First-principles data

Compound & Method & Remark & Result \\
\hline
amorphous Si37N34H29 at 2.327 g/cm³ & r²SCAN & a learned potential made the glass & static dielectric constant 6.76 \\
a-Zn–In–Sn–Ga–O (26.2 at.% Zn, 11.6 at.% In, 4 at.% Sn, 2.7 at.% Ga and 55.6 at.% O) & r²SCAN & a learned potential made the glass & static dielectric constant 15.1 \\
amorphous Zr85Ti15 oxide & r2SCAN+rVV10 & a learned potential made the glass & density 5.314 g/cm³; Young's modulus 143 GPa; mean coordination of the cations 6.51; mean bond length 2.108 Å; formation energy -3.61 eV/atom \\
a-Ta23.3Hf6.2O70.5 & r2SCAN with HSE06's shift & a learned potential made the glass & calculated Tauc gap 4.72 eV; refractive index at 633 nm 2.091 \\
a-GeSiSeS (atomic ratio Ge:Si:Se:S = 15:19:54:12) & r2SCAN with HSE06's shift & a learned potential made the glass & refractive index at 1550 nm 2.198 \\
amorphous Al71P29 oxide & r2SCAN+rVV10 & a learned potential made the glass & density 2.856 g/cm³; Young's modulus 113 GPa; mean coordination of the cations 4.38; mean bond length 1.727 Å; formation energy -2.96 eV/atom \\
a-In–Sn–Ga–W–O (14.3 at.% In, 8 at.% Sn, 6.6 at.% Ga, 5.9 at.% W and 65.2 at.% O) & r²SCAN & a learned potential made the glass & static dielectric constant 14.9 \\
amorphous Ta73Hf19La8 oxide & r2SCAN+rVV10 & a learned potential made the glass & density 7.717 g/cm³; Young's modulus 85.6 GPa; mean coordination of the cations 5.86; mean bond length 2.044 Å; formation energy -3.21 eV/atom \\
a-AsSe (atomic ratio As:Se = 27:73) & r2SCAN+rVV10 & a learned potential made the glass & density 4.368 g/cm³; Young's modulus 13.6 GPa; mean coordination 2.27; mean bond length 2.408 Å; formation energy 0.00662 eV/atom \\
a-Al–Hf–Sr–O (15.4 at.% Al, 13.4 at.% Hf, 10.7 at.% Sr and 60.6 at.% O) & r2SCAN+rVV10 & a learned potential made the glass & density 5.831 g/cm³; Young's modulus 109 GPa; mean coordination of the cations 5.59; mean bond length 2.159 Å; formation energy -3.44 eV/atom \\
amorphous Si58Ta28Y14 oxide & r²SCAN & a learned potential made the glass & formation energy -3.03 eV/atom \\
a-Zr–La–Hf–Al–O (12.2 at.% Zr, 11.5 at.% La, 8.3 at.% Hf, 3.9 at.% Al and 64.1 at.% O) & r2SCAN+rVV10 & a learned potential made the glass & density 6.390 g/cm³; Young's modulus 113 GPa; mean coordination of the cations 6.33; mean bond length 2.231 Å; formation energy -3.68 eV/atom \\
FeSiP amorphous alloy (atomic ratio Fe:Si:P = 75:15:10) & r²SCAN & a learned potential made the glass & density 6.911 g/cm³; mean coordination 12.3; mean bond length 2.562 Å; formation energy -0.121 eV/atom \\
a-SiAsTeSe (atomic ratio Si:As:Te:Se = 11:18:45.4:25.6) & a learned potential & - & density 4.665 g/cm³; number density 29.65 atoms/nm³; mean coordination 2.477 \\
a-GeSbSe (atomic ratio Ge:Sb:Se = 49:18:33) & r2SCAN with HSE06's shift & a learned potential made the glass; this method failed a lab check: Tauc gap, between like materials & calculated Tauc gap 0.354 eV \\
a-C:H (75 at.% C and 25 at.% H, 1.807 g/cc) & r2SCAN+rVV10 & a learned potential made the glass & Young's modulus 131 GPa; mean coordination 3.12; mean bond length 1.433 Å; formation energy 0.283 eV/atom; pressure 0.19 GPa \\
a-In–Si–W–O (24.4 at.% In, 6.8 at.% Si, 4.7 at.% W and 64.2 at.% O) & r2SCAN with HSE06's shift & a learned potential made the glass & calculated Tauc gap 3.55 eV; refractive index at 633 nm 1.961 \\
amorphous Zr52Hf37Sc11 oxynitride with 49% N & r²SCAN & a learned potential made the glass & static dielectric constant 26.4 \\
a-GeS (atomic ratio Ge:S = 21:79) & r2SCAN with HSE06's shift & a learned potential made the glass & refractive index at 1550 nm 2.057 \\
a-Hf–Ta–Zr–O (21.4 at.% Hf, 5.5 at.% Ta, 5.5 at.% Zr and 67.6 at.% O) & r²SCAN & a learned potential made the glass & static dielectric constant 20.2 \\
a-Hf–Sc–O–N (20.5 at.% Hf, 18.9 at.% Sc, 43 at.% O and 17.6 at.% N) & r²SCAN & a learned potential made the glass & static dielectric constant 23.3 \\
a-La–Zr–Hf–O (23 at.% La, 9.7 at.% Zr, 4.5 at.% Hf and 62.8 at.% O) & r2SCAN with HSE06's shift & a learned potential made the glass & calculated Tauc gap 5.16 eV; refractive index at 633 nm 2.107 \\
amorphous Si58Zr23B19 oxide & r²SCAN & a learned potential made the glass & static dielectric constant 6.18 \\
a-Si–Al–O–N (35.4 at.% Si, 3.1 at.% Al, 33.8 at.% O and 27.7 at.% N) & r2SCAN with HSE06's shift & a learned potential made the glass & calculated Tauc gap 5.07 eV; refractive index at 633 nm 1.745 \\